| crystal | system | theory | remark | quadrupole coupling C_Q of ¹⁷O [MHz] | field-gradient asymmetry η |
|---|---|---|---|---|---|
| amorphous Ga2O3 | O atom (neighbours Ga at 1.85 Å (which has 4 O), Ga at 1.85 Å (5 O), Ga at 2.06 Å (4 O); 2.12 Å from the defect) at an O vacancy holding two H (charge 0; as two H on metals; the missing O was bonded to 3 Ga; nearest metals Ga at 1.6 Å, Ga at 2.0 Å, Ga at 2.1 Å, Ga at 3.0 Å and Ga at 3.6 Å) | LAK on r2SCAN geometries | such values missed their lab check; a learned potential made the glass | 4.15 | 0.41 |
| amorphous gallium-zinc oxide (1:1 Ga:Zn) | O atom (bonded to 1 Ga and 2 Zn; 3.55 Å from the defect) at interstitial H (charge +1; as a hydroxyl; nearest metals Ga at 2.4 Å, Zn at 2.6 Å, Ga at 2.7 Å, Zn at 2.9 Å and Ga at 3.1 Å) | r2SCAN | such values missed their lab check; a learned potential made the glass | 2.54 | 0.45 |